PBE gives a neutral N interstitial in InGaAl2N4 (Pm) (32-atom cell, from the pure elements) a formation energy of 3.23 eV.

r2SCAN predicts that a neutral O interstitial in WGeSi (P4/nmm) (24-atom cell, from the pure elements) (remark: doubtful: it includes the strain energy of another functional's geometry) has a formation energy of 4.86 eV.

PBEsol gives neutral gold on the zinc site in hexagonal Au1 Zn1 (P6₃/mmc) (gold-rich, 32 atoms/cell) a formation energy of 0.39 eV.

PBE gives a neutral antimony vacancy in zinc-blende indium antimonide (F4̄3m) (indium-rich, 32 atoms/cell) a formation energy of 1.93 eV.

PBEsol gives neutral oxygen at an interstitial site in δ′-dititanium nitride (I4₁/amd) (titanium-rich, 30 atoms/cell) a formation energy of -4.99 eV.

revTPSS predicts that a neutral Zr vacancy in ZrTiO4 (I-4m2) (under -1% of biaxial strain in the (001) plane, 30-atom cell, from the pure elements) (remark: doubtful: it includes the strain energy of another functional's geometry) has a formation energy of 16.08 eV.

PBE gives neutral carbon on the nitrogen site (site 2 of 3) in trigonal C1 Mo2 N3 Nb2 (P3m1) (32 atoms per supercell, pure elements as reference) (remark: doubtful: it includes the strain energy of another functional's geometry) a formation energy of 1.16 eV.

PET-OMat-S (machine-learned potential) gives neutral interstitial aluminum in cubic Laves phase SrAl₂ (aluminum-rich, 24 atoms/cell) a formation energy of 1.56 eV.

PBE gives neutral bromine on the chlorine site (site 2 of 2) in a sheet of Br1 Cl3 N4 Zr4 (36 atoms per supercell, pure elements as reference) (remark: doubtful: it includes the strain energy of another functional's geometry) a formation energy of 0.41 eV.

PBE gives a neutral tellurium vacancy in rhombohedral Mg1 Pb1 Se1 Te1 (R3m) (28 atoms per supercell, pure elements as reference) a formation energy of 1.81 eV.

r2SCAN+D4 gives a neutral antimony vacancy (next to 3 Ga and 1 In) in trigonal Al1 Ga1 In1 Sb3 (P3m1) (24 atoms per supercell, pure elements as reference) (remark: doubtful: it includes the strain energy of another functional's geometry) a formation energy of 2.90 eV.

PBE+D3(BJ) gives neutral interstitial titanium in trigonal S6 Sn1 Ta1 Ti1 (P3m1) (36 atoms per supercell, pure elements as reference) a formation energy of -1.91 eV.

PET-OMat-S (machine-learned potential) gives a neutral yttrium vacancy in hexagonal Ga2 Y1 (P6/mmm) (yttrium-rich, 24 atoms/cell) a formation energy of 3.14 eV.

PET-OMat-S (machine-learned potential) predicts that neutral selenium on the molybdenum site in trigonal Mo1 S2 Se2 Ti1 (P3m1) (24 atoms per supercell, pure elements as reference) (remark: doubtful: it includes the strain energy of another functional's geometry) has a formation energy of 4.71 eV.

LDA predicts that a neutral tin vacancy (site 1 of 2) in hexagonal tin carbide (P6₃mc) (carbon-rich, 32 atoms/cell) (remark: doubtful: it includes the strain energy of another functional's geometry) has a formation energy of 8.11 eV.

BLYP gives a neutral H interstitial in B2CS (R3m) (28-atom cell, from the pure elements) (remark: doubtful: it includes the strain energy of another functional's geometry) a formation energy of 1.98 eV.

PBEsol predicts that a neutral tin vacancy in rhombohedral zinc tin nitride (R3m) (28 atoms per supercell, pure elements as reference) has a formation energy of 5.57 eV.

PBE predicts that a neutral oxygen vacancy (site 3 of 4) in orthorhombic K1 Li1 O6 Ta2 (Pmm2) (30 atoms per supercell, pure elements as reference) (remark: doubtful: it includes the strain energy of another functional's geometry) has a formation energy of 6.24 eV.

PBEsol gives a neutral copper vacancy in hexagonal Ag1 Cu1 Eu2 P2 (P6̄m2) (24 atoms per supercell, pure elements as reference) a formation energy of 0.23 eV.

SevenNet-l3i5 (machine-learned potential) predicts that neutral lithium at an interstitial site in orthorhombic perovskite potassium niobate (30 atoms per supercell, pure elements as reference) has a formation energy of -0.57 eV.

r2SCAN predicts that a neutral O vacancy (site 2 of 2) in SiO2 (P6322) (36-atom cell, Si-rich) has a formation energy of 1.18 eV.

SevenNet-l3i5 (machine-learned potential) gives neutral hydrogen at an interstitial site in hexagonal Al1 C4 Si1 Ti6 (P6̄m2) (48 atoms per supercell, pure elements as reference) a formation energy of -0.05 eV.

SevenNet-l3i5 (machine-learned potential) predicts that a neutral titanium vacancy in cubic Ge1 O4 Ti1 (F4̄3m) (24 atoms per supercell, pure elements as reference) has a formation energy of 16.25 eV.

r2SCAN predicts that a neutral carbon vacancy in monoclinic C1 Hf3 N2 (C2/m) (30 atoms per supercell, pure elements as reference) has a formation energy of 2.48 eV.

PBE+D3(BJ) gives neutral arsenic on the phosphorus site in trigonal Al3 As1 P1 Sb1 (P3m1) (24 atoms per supercell, pure elements as reference) (remark: doubtful: it includes the strain energy of another functional's geometry) a formation energy of 0.16 eV.

PET-OMAD-S (machine-learned potential) predicts that a neutral platinum vacancy in rhombohedral Ag1 Cu3 Pt1 (R3m) (35 atoms per supercell, pure elements as reference) has a formation energy of 1.65 eV.

PBE predicts that a neutral silicon vacancy (site 1 of 2) in tetragonal Hf1 O8 Si2 Zr1 (I4̄m2) (36 atoms per supercell, pure elements as reference) has a formation energy of 14.77 eV.

PBE+D3(BJ) gives a neutral sulfur vacancy (site 2 of 3) in trigonal ordered HfS₁.₅Se₀.₅ (P3m1) (24 atoms per supercell, pure elements as reference) a formation energy of 4.30 eV.

MACE-MPA-0 (machine-learned potential) gives neutral palladium on the cobalt site in cubic Co1 Pd3 (Pm3̄m) (cobalt-rich, 32 atoms/cell) a formation energy of -0.40 eV.

PET-MAD-S 1.6 (machine-learned potential) gives neutral interstitial nitrogen in hexagonal tungsten mononitride (P6₃mc) (tungsten-rich, 36 atoms/cell) a formation energy of 1.29 eV.

PBE predicts that neutral interstitial gallium in gallium antimonide-I (antimony-rich, 32 atoms/cell) (remark: doubtful) has a formation energy of 1.45 eV.

PBE+D3(BJ) predicts that neutral interstitial oxygen in monoclinic lutetium pyrosilicate (C2/m) (33 atoms per supercell, pure elements as reference) (remark: doubtful: it includes the strain energy of another functional's geometry) has a formation energy of 1.56 eV.